formula; space group; case; method; result
CaCu2Al; P6_3/mmc; element: Al; r²SCAN, harmonic; "lowest Γ-point optical phonon frequency (r2SCAN, negative if imaginary) 54 cm⁻¹; frequency of the top phonon branch at Γ at the r2SCAN level, ignoring LO-TO splitting 342 cm⁻¹; minimum r2SCAN phonon frequency at cell-doubling zone-boundary points (negative if imaginary) 33 cm⁻¹; phonon ω_min (r2SCAN, negative if imaginary, else 0) 0 cm⁻¹; phonon cutoff frequency from r2SCAN 352 cm⁻¹; average phonon frequency ⟨ω⟩ calculated with r2SCAN 175 cm⁻¹"
MoB2Te4; P-6m2; temperature: 300; r²SCAN+rVV10; κ_L along c at 300 K (r2SCAN-BTE) 1.32 W/(m·K)
Li2Ti3Pd2AuIn3; P3m1; -; HSEsol; "high-frequency dielectric constant 22.63; lowest optical phonon frequency at Γ 65 cm⁻¹; max. Gamma-point phonon frequency (incl. LO/TO splitting) 410 cm⁻¹"
ZnAlF5; C2/c; -; r2SCAN; high-frequency dielectric constant ε_∞ (r2SCAN) 2.12